Simulation summary

| Compound | System | Method | Remark | Mean O 1s ΔBE (initial state, same atoms, defective minus defect-free) [eV] |
|---|---|---|---|---|
| low-density a-InGaZnO4 (ρ = 5.24 g/cm³) | 7 non-hydroxyl O atoms (those within 4 Å of the defect) at interstitial H (charge -1; as a hydroxyl; nearest metals Zn at 2.5 Å, Ga at 2.7 Å, In at 2.9 Å, Ga at 3.3 Å and Ga at 3.6 Å) | r2SCAN meta-GGA | not checked against measurements; a learned potential made the glass; metals trap two of the electrons, and in HSE06 such forms are almost never as stable as charge +1; includes a lasting rearrangement of the glass; without the cell's charged background, about 0.2 eV higher per unit of positive charge | -0.06 |